DFT results

| Compound | Space group | Case | Functional | Remark | Result | lab value |
|---|---|---|---|---|---|---|
| ScHf6N8 | Fm-3m | - | OFR2 | doubtful | density of electronic states g(E) within roughly 0.4 eV on either side of the Fermi level 0.171 states/eV per atom | - |
| ordered Hf0.75Zr0.25RuCo4 | P-43m, No. 215 | - | PET-OMat-S (machine-learned potential) | - | transverse sound velocity vt of the polycrystalline aggregate 2.607 km s⁻¹; Debye temperature (elastic) 371.5 K | - |
| Rh8Pt3 | C2/m, No. 12 | V_Rh^× center (site 2 of 4), 33-atom cell, Rh-rich | HSE06 | doubtful: it includes the strain energy of another functional's geometry | defect formation enthalpy ΔHf 1.42 eV | - |
| Si (010) surface | P21/m, No. 11 | 7.7 Å film, hydrogen-capped | LDA | - | theoretical electronic band gap 1.92 eV | bulk Si (diamond, Fd-3m): band gap = 1.11 eV (298 K) |